HfCl4 adsorbed on a full inhibitor layer of aniline (bound by aniline → aniline*; 3.3 per nm²), less one molecule per cell, on amorphous HfO2 with 6.7 F per nm² (1.19 nm² cell) was studied in ωB97M-V//r2SCAN+rVV10 (remark: not checked against measurements; includes a rearrangement of the surface; it binds more strongly between the inhibitors; one patch of a glass that a learned potential made; the slab has a lower form), where its molecular adsorption energy (negative if bound) equals -1.54 eV.

Pentakis(dimethylamido)tantalum adsorbed on a full inhibitor layer of butanethiol (bound by BuSH → C4H9S* + ½ H2; 6.1 per nm²) on W (110), bare (1.48 nm² cell) was studied in r2SCAN+rVV10 (remark: not checked against measurements), where its molecular adsorption energy (negative if bound) equals -0.54 eV.

Within rev-vdW-DF2//r2SCAN+rVV10, tricarbonyl(trimethylenemethane)ruthenium adsorbed on a full inhibitor layer of pinacolborane (bound by HBpin → HBpin*; 2.2 per nm²) on bare TiN(100) (1.78 nm² cell) (remark: not checked against measurements) is found to have a molecular adsorption energy (negative if bound) of -0.33 eV.

H2 adsorbed on a full inhibitor layer of octylphosphonic acid (bound by OctPO3H2 + OH* → PC8H18O3* + H2O; 4.1 per nm²) on a-SiO$_{2}$ with an OH site density of 4.1 sites/nm² (1.45 nm² cell) was studied in optB88-vdW//r2SCAN+rVV10 (remark: r2SCAN+rVV10 missed its lab check on layers' densities and losses; one patch of a glass that a learned potential made; the reference surface relaxed to a lower form; the slab has a lower form), where its molecular adsorption energy (negative if bound) equals -0.09 eV.

Tricarbonyl(trimethylenemethane)ruthenium adsorbed on a full inhibitor layer of imidazole (bound by imidazole → C3H3N2* + ½ H2; 6.1 per nm²) on Cu (111), bare (1.48 nm² cell) was studied in optB88-vdW//r2SCAN+rVV10 (remark: not checked against measurements), where its molecular adsorption energy (negative if bound) equals -0.57 eV.